Formula	System	Theory	Remark	Formation energy (EF = Eg/2) [eV]	Stable charge state q at midgap EF [e]
cubic dysprosia	substitutional Zn on the Dy site, on the 8a site with 6 O neighbours at a mean 2.28 Å, with the pure elements as reservoirs	rev-vdW-DF2 with HSE06 band edges	a lower state may be missing; the guest's 4f shell is frozen; not checked against measurements	6.52	-1